| Formula | Space group | Case | Functional | Result | lab value |
|---|---|---|---|---|---|
| La2MgSi2 | P4/mbm | - | HSE06 hybrid DFT | density of states within about 0.4 eV of the Fermi level 0.291 states/eV per atom | - |
| Mn2GeS4 | I41/amd | - | DFT (PBEsol) | density of states within about 0.4 eV of the Fermi level 0.687 states/eV per atom; spin polarisation near the Fermi level -40.79 %; largest spin moment on one atom 1.883 μB | Mn2GeS4 (orthorhombic, Pnma): ordered moment 4.7 μB (for Mn, 4.2 K) |
| SnHfS2Se2 | C2 | neutral S-site vacancy (2-fold site), periodic cell with 24 atoms | DFT (PBEsol) | density of states within about 0.4 eV of the Fermi level 0.201 states/eV per atom | - |
| MoTaN | P4/nmm | Cd incorporated on the Ta sublattice, 1 of 8 replaced | r2SCAN meta-GGA | density of states within about 0.4 eV of the Fermi level 0.259 states/eV per atom | - |
| TaTiC2 | R-3m | Mo incorporated on the Ti sublattice (site 2 of 3), x_Mo = 25% | DFT (PBEsol) | density of states within about 0.4 eV of the Fermi level 0.325 states/eV per atom | - |
| Co2Sc5Te | Fmmm | neutral Sc on the Co site, periodic cell with 32 atoms | vdW-DF2 | density of states within about 0.4 eV of the Fermi level 1.106 states/eV per atom | - |
| Ga4CoRh2La | R-3m | - | r²SCAN+SOC | density of states within about 0.4 eV of the Fermi level 0.452 states/eV per atom | - |
| Ga3ZnLa | I4mm | Ge incorporated on the Ga sublattice (5-fold site), 1 of 15 replaced | r2SCAN meta-GGA | density of states within about 0.4 eV of the Fermi level 0.260 states/eV per atom | - |
| 4Hb-TaS2 | - | - | rVV10 | density of states within about 0.4 eV of the Fermi level 0.543 states/eV per atom | - |
| PdRhV6 | Pm-3 | - | DFT-LDA | density of states within about 0.4 eV of the Fermi level 1.189 states/eV per atom | - |
| PdLa2Si3 | P6/mmm | neutral Pd on the La site (next to 12 Si), periodic cell with 24 atoms | HSE06 hybrid DFT | density of states within about 0.4 eV of the Fermi level 0.358 states/eV per atom | - |
| Pt2CuIn4 | R-3m | Pd substituting for Pt, 1 in 8 | r2SCAN meta-GGA | density of states within about 0.4 eV of the Fermi level 0.423 states/eV per atom | - |